DFT results

DFT-r2SCAN run on LiAsSe in P21/m finished: ρ = 3.85 g cm⁻³, decomposition energy ΔEd (compound minus competing phases) = 74 meV/atom, cohesion energy = 3.01 eV atom⁻¹, density of states at the Fermi energy = 0.01 per eV per atom
DFT-r2SCAN run on LaCoSi in #129 finished: ρ = 6.18 g cm⁻³, decomposition energy ΔEd (compound minus competing phases) = -69 meV/atom, cohesion energy = 5.08 eV atom⁻¹, density of states at the Fermi energy = 0.30 per eV per atom
PET-MAD run on Lu4AgCu3O12 in #6 finished: isochoric thermal pressure coefficient γV (ML potential, 300 K) = 3.52 MPa/K
DFT-r2SCAN run on MgZr2Ni2 in #127 finished: E_f = -0.37 eV atom⁻¹
HSEsol run on BaAu2SnS4 in #23 finished: mean atomic volume = 25.8 A^3/atom
DFT-r2SCAN run on RbEuV2O7 in R3 finished: net spin moment = 0.55 μB/atom
DFT-HSE06 run on GeI3Cl in #160 finished: computed smallest valence-to-conduction band separation at the same k-point = 2.01 eV
DFT-r2SCAN run on Rh2Pt7B in P63/mmc finished: ρ = 18.53 g cm⁻³, decomposition energy ΔEd (compound minus competing phases) = 10 meV/atom, cohesion energy = 5.78 eV atom⁻¹, density of states at the Fermi energy = 1.39 per eV per atom